heavily doped AlAs (F-43m) with 3.12% substitution of Al by Sn ([Sn] = 6.8×10²⁰ cm⁻³), periodically doped with neutral impurities, r2SCAN cell parameters from before doping, excluding SOC
functional: HSE06 on r²SCAN geometries
remark: not checked against measurements; its carriers are neither clearly free nor bound
mean energy of the majority-spin Sn s level in the conduction band (above the valence band edge): 2.24 eV
bottom of the majority-spin Sn s level in the conduction band (above the valence band edge): 2.24 eV
top of the majority-spin Sn s level in the conduction band (above the valence band edge): 2.24 eV
filling of the majority-spin Sn s level in the conduction band: 98 %
share on Sn of the majority-spin Sn s level in the conduction band: 30 %